Simulation summary

According to HSE06 on r2SCAN geometries, a Zn atom (bonded to 4 O; 2.68 Å from the defect) at interstitial H (charge -1; as a hydroxyl; nearest metals Zn at 2.4 Å, Zn at 2.5 Å, Zn at 2.7 Å, In at 3.2 Å and Ga at 3.3 Å) in reduced-density amorphous InGaZnO4 (ρ = 5.53 g cm⁻³) (remark: such values missed their lab check; a learned potential made the glass; it may ionize in a larger cell; metals trap two of the electrons, and in HSE06 such forms are almost never as stable as charge +1; includes a lasting rearrangement of the glass) has a ⁶⁷Zn NQCC (C_Q) of -12.4 MHz.